DFT results

| crystal | space group | case | theory | ΔV/V0 [%] |
|---|---|---|---|---|
| Ba2BiTaO6 | R-3 | at 5 GPa | r2SCAN meta-GGA | -3.358 |
| AlBN2 | P-4m2 | pressure: 5 GPa | r2SCAN meta-GGA | -1.724 |
| PtNi2Si4 (platinum nickel silicide) | R-3m | pressure: 3 GPa | r2SCAN meta-GGA | -1.584 |
| Li2TlI3 (lithium thallium iodide) | P-4m2 | pressure: 3 GPa | r2SCAN meta-GGA | -12.11 |
| B4P2AsSb | R3m | at 12 GPa | DFT (PBEsol) | -7.106 |
| Al5AsSb4 | I-4 | pressure: 1.5 GPa | r2SCAN meta-GGA | -2.372 |
| Sn5Si2C | P3m1 | at 8 GPa | r2SCAN meta-GGA | -10.21 |
| Pb4S2SeTe | I-4m2 | at 1 GPa | HSE06 hybrid DFT | -1.892 |